Ni impurity at the Σ5 (310)[001] symmetric tilt grain boundary in face-centered cubic Al, most stable interstitial site, one solute atom per 1.01 nm²; r2SCAN (remark: this method missed its lab check; may depend on the cell's size); solute binding energy relative to a substitutional site in bulk Al, negative if bound -0.93 eV